Simulation summary

gas-phase reaction e + SnH(NH2)3 → Sn(NH2)3 + H⁺ + 2e by B2GP-PLYP-D3(BJ)//ωB97X-D3(BJ) (remark: not checked against measurements) => thermochemical threshold energy at 0 K 16.46 eV
AsBr2⁻ formation by electron attachment to gas-phase AsHBr2 with loss of a neutral hydrogen atom by CCSD(T)//ωB97X-D3(BJ) (remark: not checked against measurements; a ground state's spin is unsure) => thermochemical threshold energy at 0 K 0.81 eV
the gas-phase ion-pair formation e⁻ + NiH(dmap) → NiH⁻ + dmap⁺ (rearranged) + e⁻, dmap: 1-dimethylamino-2-propoxo by B2GP-PLYP-D3(BJ)//ωB97X-D3(BJ) (remark: not checked against measurements; a ground state's spin is unsure) => thermochemical threshold energy at 0 K 8.50 eV
the gas-phase dissociative ionization e⁻ + RuCpH(CO) → RuCp(CO) + H⁺ + 2 e⁻ by ωB97M-V//ωB97X-D3(BJ) (remark: not checked against measurements) => thermochemical threshold energy at 0 K 16.44 eV